Calculated properties

Formula  Space group  Case  Theory  Result
(110) La11AgTa4O28 surface  P2/m  -  r2SCAN meta-GGA  surface formation energy 0.94 J/m²
Nb3Sb2Te5  I-43m  hydrogen interstitial  the study of a defect (r2SCAN+rVV10, against HSE06's band edges)  energy of formation of the defect with the Fermi energy at the gap centre, in the growth limit that favours it 1.51 eV; ΔE_form(H_i, q = +1) at the VBM 0.88 eV